## KMgSbCl6 (P312)
PET-MAD-S 1.6 (machine-learned potential) results
bulk modulus: 17 GPa